DFT results

* Hg3CsF9 (P6/mmm, hexagonal): r2SCAN meta-GGA states at the Fermi level per eV per atom of its element (Hg 5d) 0.47, states at the Fermi level per eV per atom of its element (F 2p) 0.28
* SnAuPd4 (C2/m, monoclinic): r2SCAN meta-GGA states at the Fermi level per eV per atom of its element (Pd 4d) 0.36, states at the Fermi level per eV per atom of its element (Au 5d) 0.15, states at the Fermi level per eV per atom of its element (Sn 5s) 0.12, states at the Fermi level per eV per atom of its element (Sn 5p) 0.37
* Y2PdAg (Fm-3m): r2SCAN meta-GGA states at the Fermi level per eV per atom of its element (Y 4d) 0.84, states at the Fermi level per eV per atom of its element (Pd 4d) 0.22, states at the Fermi level per eV per atom of its element (Ag 4d) 0.072
* La2PdCu3 (Pmm2): r2SCAN meta-GGA states at the Fermi level per eV per atom of its element (La 5d) 1.16, states at the Fermi level per eV per atom of its element (La 4f) 0.11, states at the Fermi level per eV per atom of its element (Pd 4d) 0.14, states at the Fermi level per eV per atom of its element (Cu 3d) 0.082
* Sc8Sb (I4/mmm, tetragonal): r2SCAN meta-GGA states at the Fermi level per eV per atom of its element (Sc 3d) 1.13, states at the Fermi level per eV per atom of its element (Sb 5s) 0.012, states at the Fermi level per eV per atom of its element (Sb 5p) 0.11
* AlHf3Sc2 (Cmmm, orthorhombic): r2SCAN meta-GGA states at the Fermi level per eV per atom of its element (Sc 3d) 0.84, states at the Fermi level per eV per atom of its element (Hf 5d) 1.21, states at the Fermi level per eV per atom of its element (Al 3p) 0.23
* La4AuAsTe2 (P2/m): r²SCAN+rVV10 states at the Fermi level per eV per atom of its element (La 5d) 1.03, states at the Fermi level per eV per atom of its element (La 4f) 0.10, states at the Fermi level per eV per atom of its element (Au 5d) 0.053, states at the Fermi level per eV per atom of its element (As 4s) 0.003, states at the Fermi level per eV per atom of its element (As 4p) 0.069, states at the Fermi level per eV per atom of its element (Te 5s) 0.010
* CoRuZnSn (F-43m): r2SCAN meta-GGA states at the Fermi level per eV per atom of its element (Co 3d) 0.35, states at the Fermi level per eV per atom of its element (Ru 4d) 0.39, states at the Fermi level per eV per atom of its element (Zn 3d) 0.013, states at the Fermi level per eV per atom of its element (Sn 5s) 0.017, states at the Fermi level per eV per atom of its element (Sn 5p) 0.16